First-principles data

Formula & Symmetry & System & Functional & Remark & Result \\
\hline
defect complex V_O + 2 F near the heterointerface of a monoclinic HfO2(001) film on amorphous SiO2 & - & z = 6.2 Å into amorphous SiO2, with z = 0 at interface 1 & hybrid DFT (HSE06) & one site in one model; shallow levels aren't counted & stable charge across the gap of monoclinic HfO2 0.00 e \\
4H-SiC & P63mc & Sc on Si's site next to Ti on Si's site, 4H polytype, charge 0, spin 1/2, on the quasi-cubic site of Si and the quasi-cubic site of Si, about C1 symmetry, nucleus: Sc with 4 C at 2.08 to 2.17 Å, part of the defect, 2.17 Å from the atom with the most spin & PBEsol on HSE06 geometries & transition-metal guests' couplings missed their lab check & isotropic ⁴⁵Sc hyperfine coupling constant A_iso 0.08 MHz; (A∥ − a_iso)/2 for the ⁴⁵Sc nucleus 21.7 MHz \\
the reaction TiCl4* → TiCl3* + Cl* on Al-terminated Al3Ti(110) precovered with 17.1 H per nm² & - & 1.4 nm² cell & RPBE//rev-vdW-DF2 & the search may have missed a lower arrangement of the layer & apparent activation barrier, referenced to the gas-phase reactant 0.12 eV \\
AlN(10-10) with one OH on each surface Al atom and one H on each surface N atom & - & Al atom (bonded to 3 C, and to O of the surface) of intact adsorbed AlMe3, areal coverage of 1.08 per square nanometer & HSE06 ΔSCF on r²SCAN+rVV10 geometries & its lab check passed, but had no case like this; the surface is metastable, as it has a lower form & Al 2p3/2 binding energy shift relative to the substrate peak -1.47 eV \\